DFT results

DFT-LDA run on RbSbTe2 (space group R3m), neutral Sb_i defect, supercell size: 28 atoms, reference: pure elements (remark: doubtful: it includes the strain energy of another functional's geometry) finished: energy of formation = 1.95 eV
HSE06 hybrid DFT run on ordered ScP0.5As0.5 (space group R-3m), Se_P defect, 1 in every 13 substituted (remark: doubtful) finished: substitution energy E_sub = -1.02 eV